Compound	Space group	Theory	Elastic shear modulus [GPa]	Young modulus [GPa]
Hf3S4	P63/m	DFT-r2SCAN	47	119
tetragonal Cu$_{5}$Hg$_{2}$BeGe$_{2}$Te$_{10}$	I-42m, #121	DFT-r2SCAN	21	56
tetragonal Fe$_{4}$Ni$_{5}$P$_{4}$	I4/m, #87	DFT-r2SCAN	66	164
tetragonal MgGa$_{2}$SiP$_{4}$	I-4, #82	DFT-r2SCAN	46	117
orthorhombic Co$_{7}$Ir$_{3}$	Amm2, #38	DFT-r2SCAN	111	283
orthorhombic K$_{2}$CuVTe$_{4}$	Fddd, #70	r²SCAN+rVV10	7	18
trigonal AgAu$_{2}$Al$_{6}$	P-3m1, #164	DFT-r2SCAN	38	103
monoclinic Zr$_{9}$C$_{6}$As$_{4}$	C2/m, #12	DFT-r2SCAN	107	266
rhombohedral LaBiMgTiO$_{6}$	R3, #146	DFT-r2SCAN	71	177
orthorhombic Ca$_{3}$Si$_{2}$B$_{15}$	Cmmm, #65	DFT-r2SCAN	78	196
double perovskite Sm$_{2}$NiMnO$_{6}$	-	r²SCAN+U	87	227
BaHfSi3O9	P321	DFT-r2SCAN	43	108